Simulation summary

- ZnTiN2 (Cc): r2SCAN+rVV10 atomic volume 12 Å³ per atom
- Ru2PoTe3 (R-3): r2SCAN+rVV10 atomic volume 23 Å³ per atom